{"formula": "Mg4Sb2O9", "sg": "P-3c1", "xc": "r2SCAN", "calculated least direct gap [eV]": 3.80, "calculated band gap with spin-orbit coupling [eV]": 3.74}